## α-cristobalite SiO2(101) with 4.9 single silanols per nm², etch step (*CH2)(*O)2SiF + HF(g) + NH3(g) → (*CH2)(*O)SiF2 + *OH + NH3(g) (HF breaking the Si-O back bond, with NH3 as the proton's relay; CH2 in place of one of the site's O neighbours), 1.63 nm² cell
HSE06-D3(BJ)//r²SCAN+rVV10 with a CCSD(T) cluster correction results
remark: not checked against measurements; a better way to the gas may need less
desorption energy of the gas-phase product: 0.54 eV